Calculated properties

[r2SCAN] F on O's site in amorphous InGaZnO4, charge -1, as a fluoride ion, with two electrons trapped near it, with F bonded to Zn at 1.97 Å, In at 2.15 Å (remark: a learned potential made the glass; in a larger cell the conduction band may take its electrons): wavenumber of the highest harmonic normal mode of the defect in a frozen host = 371 cm⁻¹, Bader charge of that F = -0.79 e
[r2SCAN] interstitial O in amorphous In-Ga oxide (In:Ga = 3:1), charge -2, as an oxide ion, with O bonded to Ga at 2.01 Å, Ga at 2.08 Å, In at 2.19 Å, In at 2.31 Å (remark: a learned potential made the glass): wavenumber of the highest harmonic normal mode of the defect in a frozen host = 476 cm⁻¹, Bader charge of that O = -1.31 e
[r2SCAN] nitrogen incorporated in place of oxygen in an amorphous oxide of In, Ga and Zn in the atomic ratio 10:1:1, q = -1, nitride configuration, d(N–Zn) = 1.96 Å, d(N–In) = 2.10, 2.12, 2.23 Å (remark: a learned potential made the glass): wavenumber of the highest harmonic normal mode of the defect in a frozen host = 610 cm⁻¹, Bader charge of that N = -1.49 e